First-principles data

Li$_{2}$MnTi$_{3}$O$_{8}$ [R-3m, #166]
functional: PBE+U
unit cell dimension a: 5.969 Å
c lattice constant: 15.31 Å